Q: What does DFT-r2SCAN give for the cubic AlPd6Y12 (211) surface (space group Im-3)?
A: The surface energy is 1.16 J/m2.

Task: estimate the r2SCAN+rVV10 result for the tetragonal ordered Mg0.2Zn0.8Te (100) surface (space group I-4m2).
Answer: surface energy 0.44 J/m2

Task: estimate the DFT-r2SCAN result for the (100) surface of Hf4Al5 (space group I4/mmm).
Answer: surface energy 1.97 J/m2

Task: estimate the r2SCAN+rVV10 result for the trigonal LaLi3As2 (0001) surface (space group P-3m1) (remark: may be polar).
Answer: surface energy 0.96 J/m2

Task: estimate the DFT-r2SCAN result for the hexagonal Ti3SiN2 (20-21) surface (space group P63/mmc).
Answer: surface energy 1.81 J/m2

Q: What does DFT-r2SCAN give for the tetragonal Cu8Rh (110) surface (space group I4/mmm)?
A: The surface energy is 1.76 J/m2.

Q: What does DFT-r2SCAN give for the (110) surface of CuCd2GaS4 (space group I-42m)?
A: The surface energy is 0.49 J/m2.

Q: What does r2SCAN+U give for the tetragonal NiAs2O4 (210) surface (space group P42/mbc)?
A: The surface energy is 0.51 J/m2.

Task: estimate the DFT-r2SCAN result for the tetragonal GaTa2 (111) surface (space group I4/mcm).
Answer: surface energy 2.60 J/m2

Task: estimate the DFT-r2SCAN result for the monoclinic Cu2SiS3 (13-3) surface (space group Cc) (remark: may be polar).
Answer: surface energy 0.50 J/m2

Task: estimate the DFT-r2SCAN result for the tetragonal MgCu2GeTe4 (211) surface (space group I-4).
Answer: surface energy 0.39 J/m2

Q: What does r2SCAN+rVV10 give for the trigonal AlSiTe3 (0001) surface (space group P-31m)?
A: The surface energy is 0.14 J/m2.

Q: What does DFT-r2SCAN give for the rhombohedral Al4C3 (0001) surface (space group R-3m)?
A: The surface energy is 1.22 J/m2.

Q: What does DFT-r2SCAN give for the (001) surface of ScZr4N4 (space group I4/m)?
A: The surface energy is 1.54 J/m2.

Q: What does DFT-r2SCAN give for the orthorhombic HoGeSi (151) surface (space group Cmcm)?
A: The surface energy is 0.96 J/m2.

Task: estimate the DFT-r2SCAN result for the tetragonal AuSc3O (101) surface (space group I4/mcm).
Answer: surface energy 1.70 J/m2

Q: What does DFT-r2SCAN give for the tetragonal CdTm2Ge2 (100) surface (space group P4/mbm)?
A: The surface energy is 1.17 J/m2.

Task: estimate the DFT-r2SCAN result for the tetragonal MoZr2Si2 (201) surface (space group P4/mbm).
Answer: surface energy 2.18 J/m2

Q: What does DFT-r2SCAN give for the orthorhombic SnRhLa3 (001) surface (space group Pnma)?
A: The surface energy is 0.80 J/m2.

Q: What does DFT-r2SCAN give for the rhombohedral CuPtBa6 (10-11) surface (space group R-3) (remark: perhaps lowered by a distortion)?
A: The surface energy is 0.39 J/m2.

Task: estimate the DFT-r2SCAN result for the monoclinic Hf6ScN (312) surface (space group C2/c).
Answer: surface energy 1.95 J/m2

Q: What does r2SCAN+rVV10 give for the (001) surface of MnSn4 (space group I4/mmm)?
A: The surface energy is 0.77 J/m2.

Q: What does DFT-r2SCAN give for the double perovskite NbScBa2O6 (211) surface (space group Fm-3m)?
A: The surface energy is 1.38 J/m2.

Task: estimate the DFT-r2SCAN result for the triclinic Nb2LiO5 (111) surface (space group P1) (remark: may be polar).
Answer: surface energy 0.92 J/m2